Crystal & Symmetry & System & Theory & Remark & Result \\
\hline
2H-MoS2 & P63/mmc & Cl on S's site & r²SCAN+rVV10 with HSE06 band edges & such peaks were too low in GaN; this method missed its lab check on levels & emission peak if radiative (hole capture at charge 0) 0.81 eV \\
ordered Sc$_{0.125}$Al$_{0.875}$N & Cm & point defect P$_{Al}$, an ordered alloy, on the 2a site with 4 N neighbours at a mean 1.91 Å & r²SCAN with HSE06 band edges & a charge may not be stable; such peaks were too low in GaN & emission peak if radiative (hole capture at charge -1) 2.99 eV \\
3C-carborundum & F-43m & point defect Sn$_{C}$ & r²SCAN with HSE06 band edges & such peaks were too low in GaN & emission peak if radiative (hole capture at charge 0) 0.80 eV \\
alpha-Ga2O3 & R-3c & Au on Ga's site & r²SCAN with HSE06 band edges & such peaks were too low in GaN & emission peak if radiative (hole capture at charge 0) 1.44 eV \\
rutile magnesium difluoride & - & point defect Ge$_{Mg}$ & r²SCAN with HSE06 band edges & an unsure finite-size correction; such peaks were too low in GaN & emission peak if radiative (electron capture at charge +2) 2.00 eV \\
rutile (titanium(IV) oxide) & - & point defect P$_{Ti}$ & r²SCAN with HSE06 band edges + a polaron self-interaction correction & such peaks were too low in GaN; this method missed its lab check on levels & emission peak if radiative (hole capture at charge 0) 2.40 eV \\
monoclinic HfO2 & P21/c & interstitial Ta & r²SCAN with HSE06 band edges & a lower state may be missing; an unsure finite-size correction; such peaks were too low in GaN & emission peak if radiative (hole capture at charge +3) 1.93 eV \\
HfZrO4 & P-1 & Br on O's site, an ordered alloy, on the 2i site with 1 Hf + 2 Zr + 1 O neighbours at a mean 2.20 Å & r²SCAN with HSE06 band edges + a polaron self-interaction correction & such peaks were too low in GaN; this method missed its lab check on levels & emission peak if radiative (hole capture at charge 0) 3.84 eV \\
monoclinic zirconium(IV) oxide & P2$_1$/c & point defect Co$_{i}$ & r²SCAN with HSE06 band edges & a lower state may be missing; such peaks were too low in GaN & emission peak if radiative (hole capture at charge +1) 1.97 eV \\
carbon (C) & Fd-3m & point defect Br$_{C}$ & r²SCAN with HSE06 band edges & such peaks were too low in GaN & emission peak if radiative (hole capture at charge 0) 2.38 eV \\
YAG (yttrium aluminium garnet) & Ia-3d & point defect Mo$_{Y}$ & r²SCAN with HSE06 band edges & such peaks were too low in GaN & emission peak if radiative (hole capture at charge 0) 2.73 eV \\
α-Al2O3 & R-3c & Na on Al's site & r²SCAN with HSE06 band edges + a polaron self-interaction correction & such peaks were too low in GaN & emission peak if radiative (electron capture at charge -1) 4.12 eV \\
zincblende boron monophosphide & F-43m & point defect Mo$_{B}$ & r²SCAN with HSE06 band edges & such peaks were too low in GaN & emission peak if radiative (electron capture at charge +1) 0.98 eV \\
Si2CN4 & Aea2 & Ge on C's site & r²SCAN with HSE06 band edges & such peaks were too low in GaN & emission peak if radiative (electron capture at charge 0) 1.35 eV \\